We ran DFT-PBEsol on BiGaO$_{3}$ (No. 62) (remark: doubtful) and found that its electron effective mass m* is 0.63 m0. When GaAl2AsSb2 (I-4m2) is calculated with r²SCAN+D3(BJ)-ATM, the electron effective mass m* is 0.11 m0. We ran DFT (LDA) on a sheet of BSe (Fmm2) (2 layers) (remark: doubtful) and found that its electron effective mass m* is 0.32 m0. We ran DFT (LDA) on Bi$_{4}$S$_{2}$Se$_{3}$Te (No. 8) and found that its electron effective mass m* is 0.14 m0.